First-principles data

When cubic AsNiSc (F-43m) is calculated with DFT-r2SCAN, the density is 6.10 g/cm3, the E_compound − E_competing phases is 7 meV/atom and the E_coh per atom is 4.93 eV atom⁻¹.
We ran r²SCAN+D4 on monoclinic H3LiO4Si (Pc) and found that its calculated band-gap energy is 5.79 eV.
When the (001) surface plane of orthorhombic Ga3Li2Ni2 (Cmmm) (no spin) is calculated with DFT-r2SCAN, the surface energy γ is 0.56 J/m².
We ran DFT-r2SCAN on monoclinic Bi10Cu12GdS36ScSr12 (Pm) and found that its shear modulus of elasticity is 28 GPa and its E is 72 GPa.